First-principles data

Task: estimate the r2SCAN+rVV10 result for WReTe2 [Pm].
Answer: ratio of the highest to the middle plasma frequency 10.0

Task: estimate the r2SCAN+rVV10 result for PtK3Ge4 [No. 59].
Answer: ratio of the highest to the middle plasma frequency 3.4

Task: estimate the r2SCAN+rVV10 result for Cs6TlPb8 [R-3].
Answer: ratio of the highest to the middle plasma frequency 12.5

Task: estimate the r2SCAN+rVV10 result for La3Si2I2 [No. 71].
Answer: ratio of the highest to the middle plasma frequency 1.7

Q: What does r2SCAN+rVV10 give for CsW4S8 [P-1]?
A: The ratio of the highest to the middle plasma frequency is 6.5.